DFT results

Q: What does r²SCAN+U give for Rb$_2$CoI$_4$ (#11)?
A: The maximum local moment m$_{max}$ is 2.59 μ_B, the saturation magnetic polarisation J$_s$ is 0.00 T and the energetic preference for ferromagnetism over the lowest-lying alternative ordering is -1 meV per magnetic atom.